B1 SrTe by HSE06 with spin-orbit coupling where it matters, at 300 K => density-of-states mass of the holes in HSE06 0.76 mₑ, density-of-states mass of the electrons in HSE06 0.88 mₑ